Calculated properties

* oxygen on Pt(111) at +2% strain, after 10 L of O2 at 450 K: kinetic Monte Carlo on r2SCAN (VASP) O_ads coverage 0.12 ML
* P for Si in plane 1 (site 1, with 1 Co and 3 Si as neighbours) at a contact of amorphous Co0.50Si0.50 on Si, sample 2: HSE06 (our DFT code, unrelaxed, k points: 2, spin: True) E_seg relative to the bulk -0.78 eV, electron Schottky barrier shift Δφ_Bn -0.370 eV
* O on Re(0001) under +6.5% strain: HSE06 (VASP, free layers: 3, k points: 12, layers: 6) adsorption energy E_ads of O at 1/4 monolayer -4.02 eV, work-function change Δφ at 1/4 monolayer 0.12 eV
* Cu hopping along O-Si⁴⁺-O in amorphous SiO2, model B (around 70: Si-O-Si 132° and 141°) with charge +1: HSE06 (VASP, on relaxed structures, arrangements: 3, test path: True) diffusion barrier 0 eV